First-principles data

DFT (r2SCAN) run on Ti₄CAs₂ in Pbam, no. 55 finished: nearest neighbours (Ti–C) = 2.03 Å, nearest neighbours (Ti–As) = 2.55 Å
DFT (r2SCAN) run on Rb₃SiF₇ in P4/mbm, no. 127 finished: nearest neighbours (Si–F) = 1.69 Å, nearest neighbours (Rb–F) = 2.81 Å
r²SCAN+rVV10 run on Bi₂NiCa₆ in P6̄2m, no. 189 finished: nearest neighbours (Ca–Ni) = 3.03 Å, nearest neighbours (Ca–Bi) = 3.23 Å
DFT (r2SCAN) run on NbTiZr in C2/m, no. 12 finished: nearest neighbours (Ti–Nb) = 2.76 Å, nearest neighbours (Zr–Nb) = 3.00 Å
DFT (r2SCAN) run on Al₂Ga₇ in P3̄1m, no. 162 finished: nearest neighbours (Ga–Ga) = 2.88 Å, nearest neighbours (Ga–Al) = 2.89 Å
r²SCAN+U run on Cr₄Si₂O₇Cl₂ in Pc, no. 7 finished: nearest neighbours (Si–O) = 1.61 Å, nearest neighbours (Cr–O) = 1.96 Å, nearest neighbours (Cr–Cl) = 2.40 Å
DFT (r2SCAN) run on Sn₃Pt₄NiLa₂ in P4̄m2, no. 115 finished: nearest neighbours (Pt–Sn) = 2.60 Å, nearest neighbours (Ni–Pt) = 2.62 Å, nearest neighbours (La–Pt) = 3.38 Å
DFT (r2SCAN) run on MnRhPd6 in C2/m finished: nearest neighbours (Mn–Pd) = 2.74 Å, nearest neighbours (Pd–Pd) = 2.75 Å, nearest neighbours (Rh–Pd) = 2.75 Å
DFT (r2SCAN) run on Nd₂OSeF₂ in P6₃/m, no. 176 finished: nearest neighbours (Nd–O) = 2.35 Å, nearest neighbours (Nd–F) = 2.44 Å, nearest neighbours (Nd–Se) = 3.12 Å
DFT (r2SCAN) run on SnPtMg₂Sr in I4mm, no. 107 finished: nearest neighbours (Pt–Sn) = 2.64 Å, nearest neighbours (Mg–Pt) = 2.69 Å, nearest neighbours (Sr–Sn) = 3.46 Å
DFT (r2SCAN) run on Ga₃CuCa₂Ge₄ in P4̄m2, no. 115 finished: nearest neighbours (Ga–Ge) = 2.45 Å, nearest neighbours (Cu–Ge) = 2.56 Å, nearest neighbours (Ca–Cu) = 3.26 Å
DFT (r2SCAN) run on GaSb₂O₆ in P4₂/mnm, no. 136 finished: nearest neighbours (Ga–O) = 2.01 Å, nearest neighbours (Sb–O) = 2.05 Å
DFT (r2SCAN) run on V₂AmYO₈ in I4̄m2, no. 119 finished: nearest neighbours (V–O) = 1.71 Å, nearest neighbours (Y–O) = 2.33 Å, nearest neighbours (Am–O) = 2.36 Å
DFT (r2SCAN) run on Ag₆Se₂S in P4₂/mnm, no. 136 finished: nearest neighbours (Ag–S) = 2.42 Å, nearest neighbours (Ag–Se) = 2.46 Å
DFT (r2SCAN) run on LaMgCu2 in Pmmn finished: nearest neighbours (Mg–Cu) = 2.71 Å, nearest neighbours (La–Cu) = 2.87 Å
r²SCAN+rVV10 run on FeTa2S6 in Cm finished: nearest neighbours (Fe–S) = 2.32 Å, nearest neighbours (Ta–S) = 2.43 Å
DFT (r2SCAN) run on AuLaCa₂ in Pnma, no. 62 finished: nearest neighbours (La–Au) = 3.01 Å, nearest neighbours (Ca–Au) = 3.03 Å
r²SCAN+rVV10 run on C₃₂H₂₀Cl₄F₆N₄NiS₂ in P1̄, no. 2 finished: nearest neighbours (Ni–C) = 1.83 Å
DFT (r2SCAN) run on Rb2SrPu2O7 in I4/mmm finished: nearest neighbours (Pu–O) = 1.97 Å, nearest neighbours (Rb–O) = 2.85 Å, nearest neighbours (Sr–O) = 2.85 Å
r²SCAN+rVV10 run on YCeAs₂ in R3̄m, no. 166 finished: nearest neighbours (Y–As) = 2.93 Å, nearest neighbours (Ce–As) = 2.99 Å
DFT (r2SCAN) run on SrLa4Au5 in P4/mmm finished: nearest neighbours (La–Au) = 3.18 Å, nearest neighbours (Sr–Au) = 3.39 Å
DFT (r2SCAN) run on V₂PaInO₈ in I4̄, no. 82 finished: nearest neighbours (V–O) = 1.80 Å, nearest neighbours (In–O) = 2.22 Å, nearest neighbours (Pa–O) = 2.22 Å
r²SCAN+rVV10 run on ZnNaAsS₃ in P2₁/m, no. 11 finished: nearest neighbours (As–S) = 2.23 Å, nearest neighbours (Zn–S) = 2.32 Å, nearest neighbours (Na–S) = 2.78 Å
DFT (r2SCAN) run on AuNbHf in P4/nmm, no. 129 finished: nearest neighbours (Nb–Nb) = 2.83 Å, nearest neighbours (Hf–Au) = 2.84 Å